DFT results

With harmonic transition-state theory on r2SCAN+rVV10//rev-vdW-DF2, we obtain for the rearrangement of a ring-shaped C5 cluster adsorbed on Ru(10-15) into adsorbed CCCCC (ring-C5: a ring of bare carbon atoms) (remark: the same calculation in rev-vdW-DF2 missed its lab check on barriers) a log10 of the forward rate constant in s⁻¹ (200 °C) of 11.9, a log10 of the forward rate constant in s⁻¹ (300 °C) of 12.2, a log10 of the forward rate constant in s⁻¹ (400 °C) of 12.4 and a log10 of the backward rate constant in s⁻¹ (300 °C) of -6.6. Calculations on the breakup of an adsorbed B2 molecule into 2 surface-bound boron atoms on the Si-terminated (011) face of IrSi (unit cell edges b < a < c) with harmonic transition-state theory on r2SCAN+rVV10//rev-vdW-DF2 (remark: the same calculation in rev-vdW-DF2 missed its lab check on barriers) yield a log10 of the forward rate constant in s⁻¹ (200 °C) of -3.8, a log10 of the forward rate constant in s⁻¹ (300 °C) of -0.9, a log10 of the forward rate constant in s⁻¹ (400 °C) of 1.2 and a log10 of the backward rate constant in s⁻¹ (300 °C, per site at unit coverages) of 9.5.